Calculated properties

Formula & System & Functional & Remark & Initial-state indium 1s core-electron binding energy minus its mean value in the film without defects [eV] & Change in the atom's initial-state In 1s binding energy on introducing the defect [eV] \\
\hline
amorphous indium gallium zinc oxide with an atomic ratio of In:Ga:Zn = 1:3:2 & In atom (bonded to 4 O and 1 H; to 5 O without the defect; 2.00 Å from the defect) at an O vacancy holding one H (charge -1; as H on metal; the missing O was bonded to 2 In, 1 Ga and 1 Zn; nearest metals Ga at 2.1 Å, In at 2.2 Å, Zn at 2.2 Å, In at 2.4 Å and Zn at 3.2 Å) & DFT-r2SCAN & not checked against measurements; a learned potential made the glass; it may ionize in a larger cell; metals trap two of the electrons, and in HSE06 such forms are almost never as stable as charge +1; without the cell's charged background, about 0.2 eV higher per unit of positive charge; with the core hole its sign may differ & -0.07 & 0.18 \\
amorphous indium gallium zinc oxide with an atomic ratio of In:Ga:Zn = 10:1:1 & In atom (bonded to 5 O; 3.84 Å from the defect) at an O vacancy (charge 0; the missing O was bonded to 2 In, 1 Ga and 1 Zn; nearest metals In at 1.4 Å, Ga at 1.7 Å, In at 2.5 Å, Zn at 2.6 Å and In at 3.5 Å) & DFT-r2SCAN & not checked against measurements; a learned potential made the glass; with the core hole its sign may differ & -0.05 & -0.11 \\
amorphous In-Ga-Zn oxide (In:Ga:Zn = 4:2:3) & In atom (with a share of the trapped electrons; neighbours O at 2.11, 2.12, 2.17 and 2.20 Å; nearest metal Zn at 2.60 Å; 2.17 Å from the defect) at an O vacancy with one H 3.7 Å away (charge -1; as H on metal; the missing O was bonded to 1 In, 1 Ga and 2 Zn; the metals nearest to the vacant site are Zn at 1.6 Å, In at 2.0 Å, In at 2.2 Å, Zn at 2.3 Å and Ga at 3.0 Å) & DFT-r2SCAN & not checked against measurements; a learned potential made the glass; it may ionize in a larger cell; metals trap two of the electrons, and in HSE06 such forms are almost never as stable as charge +1; without the cell's charged background, about 0.2 eV higher per unit of positive charge; with the core hole its sign may differ & 0.47 & 0.35 \\
amorphous indium gallium oxide with an atomic In:Ga ratio of 2:1 & In atom (bonded to 5 O; 3.89 Å from the defect) at an O vacancy (charge 0; the missing O was bonded to 1 In and 2 Ga; nearest metals Ga at 1.7 Å, Ga at 2.0 Å, In at 2.4 Å, In at 2.9 Å and Ga at 3.7 Å) & DFT-r2SCAN & not checked against measurements; a learned potential made the glass; it may ionize in a larger cell; with the core hole its sign may differ & 0.16 & 0.00 \\
amorphous In-Ga oxide (In:Ga = 1:2) & In atom (neighbours O at 2.05, 2.11, 2.18 and 2.23 Å; H at 1.71 Å; nearest metal Ga at 3.21 Å; 1.71 Å from the defect) at an O vacancy holding one H (charge -1; as H on metal; the missing O was bonded to 2 In and 1 Ga; nearest metals In at 1.6 Å, Ga at 1.8 Å, In at 2.5 Å, Ga at 3.1 Å and Ga at 3.3 Å) & DFT-r2SCAN & not checked against measurements; a learned potential made the glass; metals trap two of the electrons, and in HSE06 such forms are almost never as stable as charge +1; without the cell's charged background, about 0.2 eV higher per unit of positive charge; with the core hole its sign may differ & -0.50 & -0.34 \\
amorphous indium gallium zinc oxide with an atomic ratio of In:Ga:Zn = 3:1:1 & In atom (bonded to 6 O; 3.51 Å from the defect) at an O vacancy (charge +2; the missing O was bonded to 2 In and 1 Ga; nearest metals Ga at 2.1 Å, In at 2.2 Å, In at 2.3 Å, In at 3.1 Å and Zn at 3.4 Å) & DFT-r2SCAN & not checked against measurements; a learned potential made the glass; without the cell's charged background, about 0.2 eV higher per unit of positive charge; with the core hole its sign may differ & 0.03 & 0.13 \\
amorphous In-Ga-Zn oxide (In:Ga:Zn = 4:1:1) & In atom (bonded to 6 O; to 5 O without the defect; 2.62 Å from the defect) at two interstitial H from a split H2 (charge 0; as one H on metal and a hydroxyl; the metals nearest to either H are In at 1.8 Å, In at 2.6 Å, In at 2.6 Å, In at 2.6 Å and In at 2.7 Å) & DFT-r2SCAN & not checked against measurements; a learned potential made the glass; with the core hole its sign may differ & 0.15 & 0.08 \\
amorphous indium gallium zinc oxide with an atomic ratio of In:Ga:Zn = 5:1:6 & In atom (bonded to 5 O; 2.88 Å from the defect) at an O vacancy holding two H (charge +2; as one H on metal and a hydroxyl; the missing O was bonded to 1 In and 2 Zn; nearest metals Zn at 1.9 Å, Zn at 2.0 Å, In at 2.2 Å, Zn at 2.7 Å and Zn at 3.1 Å) & DFT-r2SCAN & not checked against measurements; a learned potential made the glass; without the cell's charged background, about 0.2 eV higher per unit of positive charge; with the core hole its sign may differ & 0.38 & -0.24 \\
amorphous In-Zn oxide (In:Zn = 1:1) & In atom (bonded to 5 O and 1 H; to 6 O without the defect; 1.99 Å from the defect) at an O vacancy holding two H (charge +2; as one H on metal and a hydroxyl; the missing O was bonded to 3 In; nearest metals In at 1.9 Å, In at 2.3 Å, In at 2.7 Å, Zn at 3.3 Å and Zn at 3.4 Å) & DFT-r2SCAN & not checked against measurements; a learned potential made the glass; includes a lasting rearrangement of the glass; without the cell's charged background, about 0.2 eV higher per unit of positive charge; with the core hole its sign may differ & -0.03 & 0.14 \\
amorphous In-Zn oxide (In:Zn = 2:1) & In atom (bonded to 6 O; 3.80 Å from the defect) at interstitial H (charge -1; as H on metal; nearest metals Zn at 1.6 Å, Zn at 1.7 Å, In at 2.9 Å, In at 3.3 Å and Zn at 3.6 Å) & DFT-r2SCAN & not checked against measurements; a learned potential made the glass; usually not the lowest form at this charge; includes a lasting rearrangement of the glass; without the cell's charged background, about 0.2 eV higher per unit of positive charge; with the core hole its sign may differ & -0.20 & 0.15 \\
amorphous indium gallium zinc oxide with an atomic ratio of In:Ga:Zn = 2:3:1 & In atom (with a share of the trapped electrons; neighbours O at 2.11, 2.21, 2.23, 2.37 and 2.38 Å; nearest metal In at 2.80 Å; 4.42 Å from the defect) at an O vacancy holding one H (charge -1; as H on metal; the missing O was bonded to 3 In and 1 Ga; nearest metals Ga at 2.0 Å, In at 2.3 Å, In at 2.3 Å, In at 2.4 Å and Ga at 2.8 Å) & DFT-r2SCAN & not checked against measurements; a learned potential made the glass; it may ionize in a larger cell; metals trap two of the electrons, and in HSE06 such forms are almost never as stable as charge +1; includes a lasting rearrangement of the glass; without the cell's charged background, about 0.2 eV higher per unit of positive charge; with the core hole its sign may differ & -0.18 & -0.21 \\
amorphous indium gallium oxide with an atomic In:Ga ratio of 3:1 & In atom (bonded to 5 O; to 6 O without the defect; 2.36 Å from the defect) at an O vacancy holding one H (charge +1; as H on metal; the missing O was bonded to 4 In; nearest metals In at 2.2 Å, In at 2.3 Å, In at 2.3 Å, In at 2.4 Å and In at 3.6 Å) & DFT-r2SCAN & not checked against measurements; a learned potential made the glass; without the cell's charged background, about 0.2 eV higher per unit of positive charge; with the core hole its sign may differ & 0.43 & 0.49 \\